Calculated properties

Fe2 Ni9 Pt1 (P4/mmm), -2% [100] uniaxial strain by GGA-PBE -> magnetic moment 0.97 Bohr magnetons per atom
Cd1 Mn1 Te2 (Cm), +1.5% [100] uniaxial strain by GGA-PBEsol -> magnetic moment 0.00 Bohr magnetons per atom
Cs3 F9 Mn2 Zn1 (P6₃/mmc) by PBE+U -> magnetic moment 0.00 Bohr magnetons per atom
manganese(II) oxide (MnO) (P4₂/mmc) by GGA-PBE (remark: not the ground state) -> magnetic moment 1.74 Bohr magnetons per atom
skutterudite EuOs₄Sb₁₂, +2% [111] uniaxial strain by GGA-PBE -> magnetic moment 0.36 Bohr magnetons per atom; vs experiment: unstrained EuOs4Sb12 (filled skutterudite, Im-3): saturation moment per atom 0.353 μB (single crystal, printed per Eu)
FeAl (Pm-3m), +0.8% biaxial strain in the (001) plane by LDA -> magnetic moment 0.35 Bohr magnetons per atom
Be3 F9 Na1 Ni1 (P6̄c2) by PBE+U -> magnetic moment 0.14 Bohr magnetons per atom
Bi1 Fe2 O6 Sc1 (R3) by GGA-PBEsol -> magnetic moment 0.00 Bohr magnetons per atom